First-principles data

Ba2BiVO6 in Cmc21; PBEsol; volumetric mass density 5.71 g/cm³
TlCsF2 in P4mm, No. 99; r2SCAN+rVV10; volumetric mass density 6.64 g/cm³; energy above the convex hull of competing phases 22 meV per atom; cohesive energy per atom 3.61 eV per atom
RaCuH2 in I4/mcm; r2SCAN; volumetric mass density 7.02 g/cm³; energy above the convex hull of competing phases 213 meV per atom; cohesive energy per atom 2.70 eV per atom; total DOS at the Fermi energy 0.30 per eV per atom
LaNiO3 in R-3c; r2SCAN; volumetric mass density 7.24 g/cm³; energy above the convex hull of competing phases -74 meV per atom; cohesive energy per atom 5.91 eV per atom; total DOS at the Fermi energy 0.12 per eV per atom [lab value: density = 7.219 g/cm³ (rhombohedral)]
NaTaO3 (sodium tantalate) in R3c, No. 161; r2SCAN+rVV10; volumetric mass density 7.14 g/cm³; energy above the convex hull of competing phases -54 meV per atom; cohesive energy per atom 6.54 eV per atom [lab value: NaTaO3 (perovskite type, Pnma): density = 7.119 g/cm³ (X-ray cell volume)]
In2Cu in Cmce, No. 64; r2SCAN; volumetric mass density 8.02 g/cm³; energy above the convex hull of competing phases 22 meV per atom; cohesive energy per atom 2.95 eV per atom; total DOS at the Fermi energy 0.32 per eV per atom
MgBe2F6 in C2; r2SCAN; volumetric mass density 1.68 g/cm³; cohesive energy per atom 5.14 eV per atom
Li3PO2S2 in P2_1/c, No. 14; r2SCAN+rVV10; volumetric mass density 2.25 g/cm³; cohesive energy per atom 4.37 eV per atom